[PBEsol] interphase-boundary diffusion of F along coincidence-matched Rh(111)/β-Si3N4(0001), commensurate 25:3 interface supercell, rotated 30°, Si3N4 strained 2%/2% (remark: the same calculation in r2SCAN missed its lab check; an idealized interface): migration energy of the substitutional fluorine–rhodium vacancy complex along [-101] = 2.53 eV, migration energy of the substitutional fluorine–rhodium vacancy complex along [1-21] = 2.53 eV
[r2SCAN] amorphous Ga-Zn oxide (Ga:Zn = 1:5), Zn atom (bonded to 4 O; 2.57 Å from the defect) at interstitial H (charge -1; as a hydroxyl; nearest metals Zn at 2.5 Å, Zn at 2.6 Å, Zn at 2.7 Å, Zn at 2.8 Å and Zn at 2.9 Å) (remark: not checked against measurements; a learned potential made the glass; metals trap two of the electrons, and in HSE06 such forms are almost never as stable as charge +1; includes a lasting rearrangement of the glass; without the cell's charged background, about 0.2 eV higher per unit of positive charge; with the core hole its sign may differ): initial-state Zn 1s core-level binding energy shift relative to the Zn average in the defect-free film = 0.02 eV, initial-state Zn 1s core-level shift (CLS) from the same atom's binding energy in the pristine structure = 0.33 eV
[r2SCAN] amorphous In-Ga-Zn oxide (In:Ga:Zn = 1:1:4), 84 O atoms, defect-free, quenched sample 5 (remark: not checked against measurements; a learned potential made the glass): initial-state σ(ΔEB) of O 1s across atoms = 0.32 eV, most negative O 1s core-level binding-energy shift from the average (initial-state approximation) = -0.62 eV, most positive initial-state O 1s chemical shift from the average binding energy of these oxygen atoms = 0.85 eV
[LDA] Hf0.25Zr0.75O2 with the monoclinic P21/c structure, Ba acceptors on 3.12% of the cation sublattice, O-site vacancies (1.56%) providing charge compensation, zero pressure, one Zr24Hf7BaO63 SQS (remark: not checked against measurements): computed energy gap (counting any defect levels) = 3.67 eV
[HSE06] ordinary Si–O bond near the interface between the SiO2 film and the GaN(1-100) surface, 1.3 Å into the amorphous SiO2 from interface 1, total charge 0, reaction: Si-O + HF → Si-F + H-O (remark: one path at one site in one model; an end point may not be fully relaxed; not checked against measurements): forward reaction barrier = 1.69 eV, activation energy of the reverse reaction = 0.73 eV, reaction energy ΔEr (EFS − EIS) = 0.96 eV
[LAK on r2SCAN geometries] amorphous In-Ga-Zn oxide (In:Ga:Zn = 1:2:1), Zn atom (bonded to 4 O; 3.02 Å from the defect) at an O vacancy (charge +2; the missing O was bonded to 1 In and 2 Ga; nearest metals In at 2.4 Å, Ga at 2.4 Å, Zn at 2.7 Å, Zn at 2.8 Å and Zn at 3.0 Å) (remark: such values missed their lab check; a learned potential made the glass): ⁶⁷Zn quadrupolar coupling constant C_Q = 19.3 MHz
[r2SCAN on r2SCAN+rVV10 geometries] hydroxylated (-111) surface of monoclinic ZrO2 with 4.5 bridging OH groups per nm², surface O atom (bonded to H and Zr, and to Hf of the adsorbate; 0.9 Å above the adsorbate-free surface's top heavy atom) beside intact adsorbed HfI4, adsorbate coverage of 0.75 per nm² (remark: a bond of the surface opens): Bader atomic charge q(O) in the electronic ground state = -1.31 e, Bader charge on core-ionised O, counting the hole's positive charge = -0.87 e
[r2SCAN+rVV10] bare Rh(111), band of the scissor of CH2 bonded to C and two Rh (mixed with the antisymmetric deformation of CH3 bonded to C; one mode per cell) at the reacting site before the step Et* + H* → C2H6 (earlier: C2H6 dissociates at a bond to H), 1.0 nm² cell (remark: not checked against measurements): integrated IR absorption intensity per cell, polarised along the surface normal = 0.1 km/mol
[PBEsol + harmonic transition-state theory on rescaled r2SCAN geometries and vibrations] palladium (Pd) (space group #225), interstitial He diffusion (remark: not checked against measurements; run without spin, though r2SCAN would give the crystal moments; rough, as the barrier is comparable to kT; most of the impurity would be trapped at vacancies, so a measured diffusivity would be lower): log10 diffusivity (m²/s, T = 100 °C) = -8.1, log10 diffusivity (m²/s, T = 400 °C) = -8.0, log10 diffusivity (m²/s, T = 800 °C) = -8.0, apparent activation energy of the diffusion coefficient at 400 °C = 0.00 eV, log10 of the diffusion pre-exponential factor D0 (m²/s) at 400 °C = -8.0
[r2SCAN] Ti on Hf's site in a stack of monoclinic HfO2(001) between Ti3AlC(001) electrodes, N = 7.5×10¹³ cm⁻², m-HfO2 site coordinated to 7 O, 8.4 Å from the electrode's outermost plane at interface 2 (remark: one site in one model): charge state adopted at the electrode's Fermi energy = -1 e, Bader electron transfer from the defect to the electrode = -0.15, Bader partial charge of Ti = 2.05 e, shortest bond length of the Ti atom, to O = 2.010 Å
[PBEsol ΔSCF on r2SCAN+rVV10 geometries] clean (100) surface of MgO, Mo atom (bonded to 6 C) of intact adsorbed Mo(CO)6, adsorbate coverage of 0.71 per nm² (remark: its lab check passed, but had no case like this; its calibration, in a metal, may not carry over; a bond of the surface opens; less sure for a transition metal in a compound): binding energy Eb of the molybdenum 3d5/2 level with respect to the vacuum level of the surface without adsorbates (calibrated to one measured line) = 232.63 eV
[RPBE//rev-vdW-DF2] Ti(CH3CH(CH3)O)4 adsorbed on Si-terminated C54-TiSi2(111) precovered with 7.7 CH3 per nm², surface cell area 1.82 nm² (remark: the same calculation in rev-vdW-DF2 missed its lab check on clean surfaces; the surface itself rearranges; an adsorbed state may be short-lived): energy of adsorption (negative = exothermic) = 0.48 eV
[PBE0-D3(BJ)/SMD//B3LYP-D4] Si-N cleavage reaction in the SiN_x wet etch by aqueous H3PO4 (model cluster SiF3-NHSiH3), 1 explicit waters beyond the reactants, c(etchant) = 1 mol/L, associative (remark: this method missed its lab check; ωB97M-V's Si-N barriers are far below those from measured etch rates): ΔG‡ at 25 °C (maximum rise in G from the reactants or any prior minimum) = 48.2 kJ/mol, log10 of the per-bond transition state theory rate in s⁻¹ at 25 °C in 1 M etchant = 4.3
[rev-vdW-DF2] atomic H adsorbate on the Si termination of Mo3Si(110) after preadsorption of O to an areal density of 11.8 atoms/nm², surface cell area 1.35 nm² (remark: the surface itself rearranges; the layer has a lower arrangement that the search missed): Bader net charge Q_ads = -0.55 e, adsorbate-induced work function change = 0.04 eV, upper end of the adsorbate's harmonic vibrational spectrum = 2050 cm^-1
[r2SCAN+rVV10] cadmium(II) telluride (CdTe), F in an interstitial position: Bader charge on F for defect charge state q = +1 = -0.74 e, Bader charge on F for defect charge state q = -1 = -0.83 e
[LDA] polar orthorhombic (Pca21) HfO2 with Ba on 6.25% of the cation sites and compensating vacancies on 3.12% of the O sites, (001) film at -2% biaxial strain, one quasi-random Hf30Ba2O62 cell, single domain, axis 1 the long one and 3 along the polarization as counted from fluorite (remark: not checked against measurements): d33,f (clamped film, out-of-plane) = -3.20 pm/V
[PBEsol ΔSCF on r2SCAN+rVV10 geometries] monoclinic HfO2 (-111) surface after fluorination (18.3 × 10¹⁴ F atoms/cm²), N atom (bonded to 2 C and Zr, and to Hf of the surface) of intact adsorbed ZrCp(NMe2)3, adsorbate coverage of 0.76 per nm² (remark: its lab check passed, but had no case like this; the surface is metastable, as it has a lower form; partly dissociated, with a bond stretched by over 18%; a bond of the surface opens): binding energy Eb of the nitrogen 1s level with respect to the vacuum level of the surface without adsorbates (calibrated to one measured line) = 405.45 eV
[r2SCAN+rVV10] Hf(NMe2)4 adsorbed on InP(100)-(2×2), ending in P dimers with one H each, non-dissociative adsorption, θ = 0.72 nm⁻²: sum of the net atomic Bader charges over the adsorbate = -0.04 e, change in vacuum level on adsorption = 0.02 eV
[PBE0-D3(BJ)/SMD//B3LYP-D4] Si-Ge bond oxidation in an aqueous medium with Cl2 as the oxidizing agent (SiGe represented by a SiH2(GeH3)-GeH3 cluster), etchant conc. 1 M, single-step oxidation, 3 added explicit H₂O (remark: this method missed its lab check; the change with temperature is unreliable; ωB97M-V's barriers for Ge and SiGe are far above those from measured etch rates): log10 of the per-bond transition state theory rate in s⁻¹ at 80 °C in 1 M etchant = -0.1
[r2SCAN] H solute atom at a CSL interface of Cu(111) and Mo(110), 1 solute per 1.11 nm², 10:8 surface unit cell match, twist angle 5.3°, Mo strain 0.3% and -1.7% (remark: this method missed its lab check; an idealized interface, with no sites tried inside the Mo; the conductor would break within itself first): Rice-Wang change in work of separation per solute atom, solute on the Mo fracture surface (negative if embrittling) = -0.78 eV, change in work of separation per unit area (solute on the Mo fracture surface) = -0.11 J/m2
[HSE06] interstitial H near the interface of HfO2 on GaN(0001), 2.5 Å into the GaN from interface 1, the Ga face, (0001), of GaN against HfO2, bonded to 1 N at charge +1, bonded to 3 Ga at charge -1 (remark: one site in one model): net spin magnetic moment in charge state 0 = 1 Bohr magnetons, IAO atomic charge of H for the defect in charge state 0 = 0.05 e, largest Hirshfeld atomic magnetic moment, on H, in charge state 0 = 0.36 Bohr magnetons
[HSE06-D3(BJ) on r2SCAN+rVV10 geometries] antiparallel bilayer of CdI2-type ZnBr2 midway between AbC AcB and AbC BaC stacking, anion positions in capital letters, lowest atomic plane first (remark: not checked against measurements; sensitive to the layer spacing, which this method didn't relax): energy difference relative to the AbC AcB stacking configuration = 12.83 meV per unit cell
[HSE06 ΔSCF on r2SCAN geometries] zinc(II) selenide (ZnSe), pair made of a Zn monovacancy and Al on the Zn site, charge -1, atom: Se with 3 Zn at 2.38 to 2.39 Å, 2.3 Å from the defect (remark: such values missed their lab check, which had only other elements): EB(Se 3d) − EB(Se 3d, perfect crystal) = -1.13 eV
[r2SCAN+rVV10//rev-vdW-DF2] AlCpCl2 adsorbed on Al-terminated NiAl(100) (remark: the same calculation in rev-vdW-DF2 missed its lab check; an adsorbate's ring lies on the surface, and has nearly left its metal; some starts fell apart, so it may be short-lived): energy of adsorption (negative = exothermic) = -3.22 eV, E_form using solid Al and CH4, HCl and H2 gases as references = 1.00 eV